Simulation summary

Ga at an Ni site in a-Ni60Nb40, average over sites; PBEsol on r2SCAN geometries (remark: not checked against measurements; a learned potential made the glass; only 2 sites gave a value; sites were chosen for an easy hop of the host's atom); binding energy to a neighboring Ni vacancy (positive = attractive): 0.15 eV; Em (hop into adjacent Ni vacancy): 0.10 eV
Pd at an Ni site in a-Ni55W45, average over sites; PBEsol on r2SCAN geometries (remark: not checked against measurements; a learned potential made the glass; only 2 sites gave a value; sites were chosen for an easy hop of the host's atom); binding energy to a neighboring Ni vacancy (positive = attractive): 0.00 eV